{"formula": "near-interface Zn_Hf in an a-HfO2/a-InGa3Zn2O8 stack", "case": "interface 2, depth 2.5 Å into a-HfO2, 6 oxygen neighbors", "xc": "HISS", "remark": "one site in one model; includes a wider rearrangement of the stack; involves a charge at which the stack's own anions bond to each other; not converged with the cell's size; the same calculation in HSE06 missed its lab check", "Et − Ev (+2/0), a-InGa3Zn2O8 [eV]": 1.75, "Et − Ev (0/-2), a-InGa3Zn2O8 [eV]": 2.25}